- diamond (carbon), $\mathrm{Gd_{C}}$ center, charge -1: PBEsol (partly with r²SCAN force constants) + T-matrix (remark: not checked against measurements; from a small supercell, whose images affect the defect strongly) resonant frequency of phonon–defect scattering 3.1 THz